Simulation summary

LaMgCu2Ge2 (P-3m1) / r2SCAN meta-GGA / ε″ (interband, 0.5 eV) 44 / ε″ (interband, 0.75 eV) 18 / ε″ (interband, 1 eV) 16 / ε″ (interband, 1.25 eV) 15 / ε″ (interband, 1.5 eV) 15 / ε″ (interband, 2 eV) 15
orthorhombic Pd8PtBi2 (#71) / r2SCAN meta-GGA / ε″ (interband, 3 eV) 11 / ε″ (interband, 5 eV) 6.4
EuAuAs (P63/mmc) / r2SCAN meta-GGA / ε″ (interband, 0.5 eV) 25 / ε″ (interband, 0.75 eV) 22 / ε″ (interband, 1 eV) 14 / ε″ (interband, 1.25 eV) 8.8 / ε″ (interband, 1.5 eV) 7.6 / ε″ (interband, 2 eV) 13
rhombohedral CoAuTe2 (#166) / r2SCAN meta-GGA / ε″ (interband, 3 eV) 11 / ε″ (interband, 5 eV) 8.3
tetragonal Ni2PdGa (#123) / r2SCAN meta-GGA / ε″ (interband, 0.5 eV) 35 / ε″ (interband, 0.75 eV) 57 / ε″ (interband, 1 eV) 49 / ε″ (interband, 1.25 eV) 48 / ε″ (interband, 1.5 eV) 46 / ε″ (interband, 2 eV) 26
Nb3Rh4Cu (Pmma) / r2SCAN meta-GGA / ε″ (interband, 3 eV) 24 / ε″ (interband, 5 eV) 12
hexagonal Y3Sc (#194) / r2SCAN meta-GGA / ε″ (interband, 0.5 eV) 24 / ε″ (interband, 0.75 eV) 30 / ε″ (interband, 1 eV) 29 / ε″ (interband, 1.25 eV) 24 / ε″ (interband, 1.5 eV) 20 / ε″ (interband, 2 eV) 20
tetragonal YSnOSe2 (#129) / r2SCAN+rVV10 / ε″ (interband, 0.5 eV) 0.00 / ε″ (interband, 0.75 eV) 0.08 / ε″ (interband, 1 eV) 0.17 / ε″ (interband, 1.25 eV) 0.34 / ε″ (interband, 1.5 eV) 1.2 / ε″ (interband, 2 eV) 1.7
tetragonal Ca2Ir3AgSn4 (#115) / r2SCAN meta-GGA / ε″ (interband, 0.5 eV) 67 / ε″ (interband, 0.75 eV) 63 / ε″ (interband, 1 eV) 41 / ε″ (interband, 1.25 eV) 31 / ε″ (interband, 1.5 eV) 20 / ε″ (interband, 2 eV) 9.0
tetragonal Sr2Zn4In3Ge (#115) / r2SCAN meta-GGA / ε″ (interband, 0.5 eV) 76 / ε″ (interband, 0.75 eV) 41 / ε″ (interband, 1 eV) 23 / ε″ (interband, 1.25 eV) 22 / ε″ (interband, 1.5 eV) 16 / ε″ (interband, 2 eV) 18
tetragonal Sc4RuPd3 (#123) / r2SCAN meta-GGA / ε″ (interband, 3 eV) 7.5 / ε″ (interband, 5 eV) 13
monoclinic Ca8CuSn2 (#12) / r2SCAN meta-GGA / ε″ (interband, 0.5 eV) 35 / ε″ (interband, 0.75 eV) 27 / ε″ (interband, 1 eV) 26 / ε″ (interband, 1.25 eV) 22 / ε″ (interband, 1.5 eV) 14 / ε″ (interband, 2 eV) 13
hexagonal YNb6Sn6 (#191) / r2SCAN meta-GGA / ε″ (interband, 3 eV) 15 / ε″ (interband, 5 eV) 14
hexagonal YNi3ZnB (#191) / r2SCAN meta-GGA / ε″ (interband, 3 eV) 11 / ε″ (interband, 5 eV) 6.4
rhombohedral DyNi3Al9 (#155) / r2SCAN meta-GGA / ε″ (interband, 0.5 eV) 25 / ε″ (interband, 0.75 eV) 13 / ε″ (interband, 1 eV) 17 / ε″ (interband, 1.25 eV) 20 / ε″ (interband, 1.5 eV) 22 / ε″ (interband, 2 eV) 21
tetragonal CaSc4In5 (#123) / r2SCAN meta-GGA / ε″ (interband, 3 eV) 12 / ε″ (interband, 5 eV) 9.7
hexagonal Y3Mg3RhCuAl (#174) / r2SCAN meta-GGA / ε″ (interband, 0.5 eV) 89 / ε″ (interband, 0.75 eV) 59 / ε″ (interband, 1 eV) 30 / ε″ (interband, 1.25 eV) 29 / ε″ (interband, 1.5 eV) 26 / ε″ (interband, 2 eV) 18
trigonal Zr4Al2CN (#164) / r2SCAN meta-GGA / ε″ (interband, 0.5 eV) 28 / ε″ (interband, 0.75 eV) 27 / ε″ (interband, 1 eV) 26 / ε″ (interband, 1.25 eV) 24 / ε″ (interband, 1.5 eV) 21 / ε″ (interband, 2 eV) 16
Ta4NbGeB2 (I4/mcm) / r2SCAN meta-GGA / ε″ (interband, 3 eV) 15 / ε″ (interband, 5 eV) 12
orthorhombic Sr2CuAsP (#59) / r2SCAN+rVV10 / ε″ (interband, 3 eV) 9.2 / ε″ (interband, 5 eV) 6.7
monoclinic BaPdSi (#14) / r2SCAN meta-GGA / ε″ (interband, 3 eV) 8.6 / ε″ (interband, 5 eV) 5.9
orthorhombic LaAsSe (#62) / r2SCAN+rVV10 / ε″ (interband, 0.5 eV) 11 / ε″ (interband, 0.75 eV) 7.7 / ε″ (interband, 1 eV) 6.8 / ε″ (interband, 1.25 eV) 7.5 / ε″ (interband, 1.5 eV) 7.9 / ε″ (interband, 2 eV) 7.5
hexagonal CsPdH3 (#194) / r2SCAN meta-GGA / ε″ (interband, 0.5 eV) 25 / ε″ (interband, 0.75 eV) 3.9 / ε″ (interband, 1 eV) 1.4 / ε″ (interband, 1.25 eV) 0.72 / ε″ (interband, 1.5 eV) 0.45 / ε″ (interband, 2 eV) 0.27
Ca3ScSn12 (P4/mmm) / r2SCAN meta-GGA / ε″ (interband, 3 eV) 9.2 / ε″ (interband, 5 eV) 5.6
BaMg5Si2 (Immm) / r2SCAN meta-GGA / ε″ (interband, 0.5 eV) 29 / ε″ (interband, 0.75 eV) 23 / ε″ (interband, 1 eV) 23 / ε″ (interband, 1.25 eV) 21 / ε″ (interband, 1.5 eV) 20 / ε″ (interband, 2 eV) 25
tetragonal Sr2Pd3SnGe4 (#115) / r2SCAN meta-GGA / ε″ (interband, 0.5 eV) 85 / ε″ (interband, 0.75 eV) 44 / ε″ (interband, 1 eV) 25 / ε″ (interband, 1.25 eV) 20 / ε″ (interband, 1.5 eV) 18 / ε″ (interband, 2 eV) 15
PdAu5Bi4 (I4) / r2SCAN meta-GGA / ε″ (interband, 0.5 eV) 144 / ε″ (interband, 0.75 eV) 90 / ε″ (interband, 1 eV) 63 / ε″ (interband, 1.25 eV) 43 / ε″ (interband, 1.5 eV) 30 / ε″ (interband, 2 eV) 22
hexagonal Zr3Al3Si2 (#189) / r2SCAN meta-GGA / ε″ (interband, 0.5 eV) 25 / ε″ (interband, 0.75 eV) 60 / ε″ (interband, 1 eV) 40 / ε″ (interband, 1.25 eV) 29 / ε″ (interband, 1.5 eV) 26 / ε″ (interband, 2 eV) 24
tetragonal IrPt3 (#129) / r2SCAN meta-GGA / ε″ (interband, 0.5 eV) 239 / ε″ (interband, 0.75 eV) 104 / ε″ (interband, 1 eV) 59 / ε″ (interband, 1.25 eV) 42 / ε″ (interband, 1.5 eV) 33 / ε″ (interband, 2 eV) 23
Zr2CoRu (P4/mmm) / r2SCAN meta-GGA / ε″ (interband, 0.5 eV) 24 / ε″ (interband, 0.75 eV) 20 / ε″ (interband, 1 eV) 16 / ε″ (interband, 1.25 eV) 17 / ε″ (interband, 1.5 eV) 18 / ε″ (interband, 2 eV) 20
tetragonal TaPdZn2 (#123) / r2SCAN meta-GGA / ε″ (interband, 0.5 eV) 34 / ε″ (interband, 0.75 eV) 40 / ε″ (interband, 1 eV) 36 / ε″ (interband, 1.25 eV) 36 / ε″ (interband, 1.5 eV) 28 / ε″ (interband, 2 eV) 12
tetragonal La2YIn9 (#123) / r2SCAN meta-GGA / ε″ (interband, 3 eV) 8.0 / ε″ (interband, 5 eV) 7.9